With HSE06 on r²SCAN+rVV10 geometries, we obtain for monoclinic (P21/c) HfO2 (clamped to the polar phase's (001) plane at +1% biaxial strain, in its own lowest orientation) (remark: not checked against measurements) a ΔE_HOMO relative to the polar Pca2_1 film, aligned at the anions of -0.03 eV and an anion-aligned conduction band edge, with the polar Pca21 film's conduction band edge as zero of -0.40 eV.